Calculated properties

CuSbS₂ (copper antimony disulfide) in P1̄
functional: r²SCAN+rVV10
hole effective mass along a direction 15° from [111]: 0.62 m0
hole effective mass along a direction 20° from [011̄]: 0.72 m0
hole effective mass along a direction 13° from [11̄1̄]: 2.5 m0

Gd4OsCl4 in C2/c
functional: r²SCAN+rVV10
VB1–VB2 splitting in the spin channel of the VBM: 0.02 eV

Al₂Pd₅ScY₂ in P4/mbm
functional: DFT-r2SCAN
Al-site V_zz: -0.59 ×10²¹ V/m²
EFG asymmetry (Al): 0.41
magnitude of C_Q(Al): 2.09 MHz
highest ν_NQR(Al): 0.606 MHz

Al₃PtSc₃Ge₂ in P6̄2m
functional: DFT-r2SCAN
formation energy per atom: -0.95 eV/atom

Ba₅As₃H in P6₃/mcm
functional: r²SCAN+rVV10 shifted to the HSE06 gap
ordinary index n_o at 589 nm (E ⊥ c): 3.83
n_c(589 nm): 3.43

Ba3MgRu2O9 in P63/mmc
functional: DFT-r2SCAN
cell volume per atom: 13.6 Å³/atom

TaPdBa₄O₈ in Cmmm
functional: DFT-r2SCAN
Ta-site V_zz: -3.45 ×10²¹ V/m²
EFG asymmetry (Ta): 0.22
magnitude of C_Q(Ta): 265 MHz
highest ν_NQR(Ta): 56.5 MHz

CdAg₂GeTe₂Se₂ in C2
functional: r²SCAN+rVV10
C11: 52.4 GPa
C12: 35.3 GPa
C13: 32.4 GPa
C22: 54.9 GPa
C23: 41.8 GPa
C33: 67.1 GPa

PdRb₄P₂S₈ in P1̄
functional: r²SCAN+rVV10
hole effective mass along a direction 25° from [111̄]: 1.8 m0
hole effective mass along a direction 18° from [011]: 3.2 m0
valence-band hole effective mass at an angle of 23° to a: 8.4 m0

CuNi₆Sc₁₂ in Im3̄
functional: DFT-r2SCAN
cell volume per atom: 18.7 Å³/atom

Sn₄ZnNi₃La₂ in P4̄m2
functional: DFT-r2SCAN
imaginary part of the interband dielectric function at 3 eV: 12
imaginary part of the interband dielectric function at 5 eV: 8.4

GaNb₄C₂Sb in P6̄m2
functional: DFT-r2SCAN
density of states at the Fermi level with spin-orbit coupling: 0.34 per eV per atom

Ta4V2Ga3C3 in C2/c
functional: DFT-r2SCAN
plasma frequency: 3.68 eV
RMS Fermi velocity: 3.74 ×10⁵ m/s
ρλ: 14.8 ×10⁻¹⁶ Ω m²
lowest Drude plasma frequency: 2.14 eV
maximum plasma frequency: 4.31 eV
ρλ along the most favorable axis: 11.3 ×10⁻¹⁶ Ω m²

Al₈LaBa₃ in R3m
functional: DFT-r2SCAN
Ba 5d contribution to N(E_F) in states per eV per Ba atom: 0.39
La 5d contribution to N(E_F) in states per eV per La atom: 0.54
La 4f contribution to N(E_F) in states per eV per La atom: 0.075
Al 3p contribution to N(E_F) in states per eV per Al atom: 0.27

C25H24AgN8O3P in P1
functional: r²SCAN+rVV10 shifted to the HSE06 gap
refractive index (589 nm, nearly ⊥ bc plane): 1.76
refractive index at 589 nm at 37° to the c axis: 1.78
refractive index at 589 nm for light polarized at 22° to b: 1.85

CoZnCs₆O₅ in Cm
functional: r²SCAN+U+rVV10
electron effective mass m*: 0.43 m0

PbEu2SnTe4 in P4/mmm
functional: r²SCAN+rVV10
m_e* (∥ ab): 0.21 m0
electron effective mass along [001]: 0.86 m0

Al₂S₃ (aluminum sulfide) in Cmc2₁
functional: DFT-HSE06
computed band gap: 3.66 eV
observed: Al2S3 (wurtzite): band gap = 4.1 eV (298 K)

Ag₂Ba₂TeSF₂ in P4mm
functional: DFT-r2SCAN
electron effective mass m*: 0.39 m0

Ga₂In₃Ba₃ in P6₃/mmc
functional: DFT-r2SCAN
formation energy per atom: -0.54 eV/atom

PdAu in Pm-3m
functional: DFT-r2SCAN
d_NN(Pd–Au): 2.77 Å

Fe₂LaBa₂O₇ in I4/mmm
functional: r²SCAN+U
Fe 3d electron count per atom (filled states): 5.6
E_F-referenced center of mass of the occupied Fe 3d partial DOS: -6.39 eV
O 2p electron count per atom (filled states): 5.1
E_F-referenced center of mass of the occupied O 2p partial DOS: -2.88 eV

RuLa₅Te₄ in I4/m
functional: r²SCAN+rVV10
Te 5s electron count per atom (filled states): 1.6
E_F-referenced center of mass of the occupied Te 5s partial DOS: -11.95 eV
Te 5p electron count per atom (filled states): 4.4
E_F-referenced center of mass of the occupied Te 5p partial DOS: -3.66 eV

AgPdLa₆ in I4/mmm
functional: DFT-r2SCAN
cell volume per atom: 32.0 Å³/atom